Computed values

Calculations on CoNiSi2Ge2 (No. 99) (superlattice, 1/1 stacking) with revPBE yield a N(E) within ~0.4 eV of EF of 0.259 states/eV per atom.
With DFT (LDA), we obtain for CuInI4 (No. 156) a N(E) within ~0.4 eV of EF of 0.778 states/eV per atom.
With PW91, we obtain for CoNiGeSi (No. 25) a N(E) within ~0.4 eV of EF of 0.478 states/eV per atom.
Calculations on Ag2CuAuPd2Sn2 (No. 6) (superlattice, 2/2 stacking) with DFT-PBEsol yield a N(E) within ~0.4 eV of EF of 0.360 states/eV per atom.
With WC, we obtain for Co2Pd2BiSbAs2 (Pmm2) (1 + 1 superlattice) a N(E) within ~0.4 eV of EF of 0.713 states/eV per atom.
With DFT (LDA), we obtain for TaNbN2 (No. 150) a N(E) within ~0.4 eV of EF of 0.123 states/eV per atom.
With AM05, we obtain for PtPdTe4 (No. 10) a N(E) within ~0.4 eV of EF of 0.438 states/eV per atom.
Calculations on TiClF (No. 194) with DFT-PBE yield a N(E) within ~0.4 eV of EF of 0.698 states/eV per atom, a spin polarization P close to the Fermi level of 52.84 % and a maximum spin magnetic moment on a single atom of 0.618 μB.
With WC, we obtain for cubic Laves phase HfV2 a N(E) within ~0.4 eV of EF of 2.109 states/eV per atom.
Calculations on TiVSiGe (No. 59) (superlattice, 1/1 stacking) with DFT-PBEsol yield a N(E) within ~0.4 eV of EF of 0.639 states/eV per atom.
With AM05, we obtain for CoNiGe4 (P4/mmm) a N(E) within ~0.4 eV of EF of 0.400 states/eV per atom.
Calculations on MoNiCuIr (No. 47) with DFT (r2SCAN) yield a N(E) within ~0.4 eV of EF of 0.982 states/eV per atom.
Calculations on Co2PdPtNi4 (No. 10) (superlattice, 1/1 stacking) with DFT-PBEsol yield a N(E) within ~0.4 eV of EF of 1.339 states/eV per atom, a spin polarization P close to the Fermi level of -65.07 % and a maximum spin magnetic moment on a single atom of 1.789 μB.
Calculations on Pd4BiAs2PBr4 (No. 1) (superlattice, 2/2 stacking) with DFT-PBE yield a N(E) within ~0.4 eV of EF of 0.335 states/eV per atom.
With DFT (r2SCAN), we obtain for Nb3CN2 (P-6m2) a N(E) within ~0.4 eV of EF of 0.366 states/eV per atom.
With DFT-PBEsol, we obtain for TaWSi2C4 (No. 82) (superlattice, 1/1 stacking) a N(E) within ~0.4 eV of EF of 0.546 states/eV per atom.